Formula; Case; Method; Remark; Result
diamond cubic elemental silicon; defect pair of a substitutional tin atom and a substitutional gallium atom, charge 0, spin 1/2, about C3v symmetry, nucleus: Sn with 3 Si at 2.53 Å and 1 Ga at 2.66 Å, part of the defect and with the most spin; PBEsol on HSE06 geometries; probably depends on the cell's size; net unpaired spin inside the atomic Voronoi polyhedron 0.111 electrons
4H-carborundum; defect pair of a vacant silicon site and oxygen replacing carbon, 4H polytype, charge 0, spin 1, on the hexagonal site of C and the quasi-cubic site of Si, about Cs symmetry, nucleus: Si with 4 C at 1.84 to 1.90 Å, 1.84 Å from the atom with the most spin, mean of 2 alike; HSE06 hybrid DFT; -; "net unpaired spin inside the atomic Voronoi polyhedron 0.016 electrons; N_s↑ − N_s↓ in the atom's PAW sphere -0.003 electrons; local p-channel spin population (PAW-sphere projection) -0.004 electrons; d-orbital spin population in the atom's PAW sphere 0.011 electrons"